Computed values

Formula	Space group	Case	Method	Remark	Result
silver indium selenide (AgInSe₂)	P3m1, #156	(11-20)-oriented surface, AgInSe₂ termination above AgInSe₂	r2SCAN+rVV10	-	outward displacement of the outermost Ag atoms relative to the slab centre -0.79 Å; outward displacement of the outermost In atoms relative to the slab centre -0.57 Å
ordered CdTe₀.₂₅Se₀.₇₅	P-43m, #215	interstitial selenium	r2SCAN+rVV10 with HSE06 band edges	-	transition level ε(2+/+) measured from the VBM 0.08 eV; transition level ε(2+/+) measured down from the CBM 1.32 eV; transition level ε(+/0) measured from the VBM 0.20 eV; transition level ε(+/0) measured down from the CBM 1.20 eV
rutile tin dioxide	P4₂/mnm, #136	aluminum-nitrogen pair (Al_{Sn}–N_{O})	hybrid DFT (HSE06)	Al_Sn–N_O(+3) has rearranged away from the named sites; N_O(+4) may not be converged; the host may rearrange around N_O(+4)	binding energy for (Al_{Sn}-N_{O})[3+] from Al_{Sn}[-] + N_{O}[4+] (positive means attraction) 4.01 eV
ordered Hf₀.₈₇₅Ti₀.₁₂₅O₂	P1, #1	dysprosium atom occupying a hafnium lattice site, 1a (0.97, 0.99, 0.49)	r2SCAN with HSE06 band edges	-	zero-phonon line energy E_ZPL for capture of an electron by the defect with charge 0 3.90 eV; relaxation energy for electron capture in charge state 0 1.22 eV; average phonon energy for electron capture in charge state 0 55 meV; lower limit of the Huang-Rhys parameter for electron capture at q = 0 22.1; classical electron capture barrier ΔEb (initial charge 0) 1.47 eV; vertical emission energy for radiative electron capture by the 0 state 2.68 eV